Computed values

r²SCAN predicts that TiRuZnSi (space group F-43m) has a volume of 13.5 Å³/atom.